[revPBE] GaAl4P3As2 in Imm2: hole mass (harmonic mean over directions) = 0.400 m_e